Q: What does HSE06 give for In substituting for Si near the a-SiO2/a-InGaZnO4 interface (d = 2.1 Å from interface 1 into a-SiO2, local coordination 4 × O) (remark: one site in one model; a metastable level; includes a wider rearrangement of the stack; this method missed its lab check)?
A: The Et − Ev (0/-1), a-InGaZnO4 is 1.31 eV, the EC − Et (0/-1, a-InGaZnO4) is 1.32 eV, the Et − Ev (0/-1), a-SiO2 is 1.83 eV and the EC − Et (0/-1, a-SiO2) is 5.64 eV.

Task: estimate the optB86b-vdW on r2SCAN geometries result for Rh_i migration in NbC [Fm-3m] (remark: not checked against measurements).
Answer: activation energy for migration in three dimensions 1.83 eV and highest saddle-point energy along the Rh diffusion path relative to bulk Rh 8.78 eV

Task: estimate the PBEsol on r2SCAN geometries result for Ti_i migration in NbSi2 [P6_222] (remark: not checked against measurements).
Answer: Em along [001] 0.49 eV, activation energy for migration in three dimensions 0.69 eV and highest saddle-point energy along the Ti diffusion path relative to bulk Ti 4.36 eV

Task: estimate the harmonic transition-state theory on optB88-vdW//rev-vdW-DF2 result for the reaction Ru(C6H6)(tmm)* → Ru(C6H6)* + tmm* on Ru(0001) precovered with 10.1 O per nm² (1.59 nm² cell, tmm: trimethylenemethane) (remark: the same calculation in rev-vdW-DF2 missed its lab check on clean surfaces' barriers; the path may rise further; only an estimate, as no saddle converged; may be too fast, as any rise to the separated fragments isn't counted).
Answer: 200 °C forward rate constant, log10(k/s⁻¹) 5.5, 300 °C forward rate constant, log10(k/s⁻¹) 6.6, 400 °C forward rate constant, log10(k/s⁻¹) 7.5 and log10 of the probability of reaction per impinging gas molecule at 300 °C, provided the layer does not block it -0.8